Computed values

r2SCAN gives interstitial H near the interface of Al2O3 on As-terminated In0.5Ga0.5As(001) (1.2 Å inside In0.5Ga0.5As from interface 2 between its bottom As-terminated (001) surface and Al2O3, bound to 1 As in the +1 charge state and 1 As in the -1 state) (remark: one site in one model; one charge is only metastable; includes a wider rearrangement of the stack; the same calculation in HSE06 missed its lab check) a transition level above valence band of In0.5Ga0.5As (+1/-1) of 0.40 eV and a transition level above valence band of In0.5Ga0.5As (0/-1) of -1.05 eV.